With r²SCAN, we obtain for CsCuCdS$_{2}$ (cesium copper cadmium sulfide) (Cmme) a density of 4.535 g/cc, a mean nearest-neighbour (NN) spacing of 2.514 Å, an a-axis lattice constant of 6.570 Å, a length of lattice vector b of 14.32 Å, a lattice parameter c of 5.806 Å and an average distance from the S site to its first coordination shell of 2.142 Å.

With r²SCAN, we obtain for Al3 As1 In1 P3 (Amm2) a density of 3.381 g/cc, a mean nearest-neighbour (NN) spacing of 2.415 Å, an a-axis lattice constant of 3.975 Å, a length of lattice vector b of 7.981 Å, a lattice parameter c of 11.26 Å and a ⟨d$_{NN}$⟩ (P site, 4-fold coordination) of 2.427 Å.

Calculations on Mg2 P4 Si1 Sn1 (I$\bar{4}$) with r²SCAN yield a density of 2.895 g/cc, a mean nearest-neighbour (NN) spacing of 2.361 Å, an a-axis lattice constant of 5.800 Å, a lattice parameter c of 10.89 Å and a ⟨d$_{NN}$⟩ (Mg site, 4-fold coordination) of 2.547 Å.

Calculations on V$_{2}$Co$_{3}$ intermetallic (I4/mmm) with r²SCAN yield a density of 8.097 g/cc, a mean nearest-neighbour (NN) spacing of 2.464 Å, an a-axis lattice constant of 2.535 Å, a lattice parameter c of 17.79 Å and a ⟨d$_{NN}$⟩ (Co site, 12-fold coordination) of 2.516 Å.